Crystal  Symmetry  Case  Functional  Result
fcc calcium(110) slab  -  film 9.8 angstroms in thickness  PET-OMat-S (machine-learned potential)  surface energy 0.47 J/m²
Cd5ZnS3Se3  P3m1, trigonal  neutral lithium at an interstitial site, vs. pure elements, 48 atoms/cell  GGA-PBEsol  defect formation energy -0.37 eV